Simulation summary

[dielectric-dependent range-separated hybrid r²SCAN] substitutional defect Nb_Mo in an unsupported 2H-MoTe2 sheet one monolayer thick (remark: depends on the cell's size; a charge is only barely stable; such values missed their lab check): trap level E_t − E_v (+/0) = 0.07 eV, trap depth E_c − E_t (+/0) = 1.84 eV, vacuum-aligned ε(+1/0) = -5.33 eV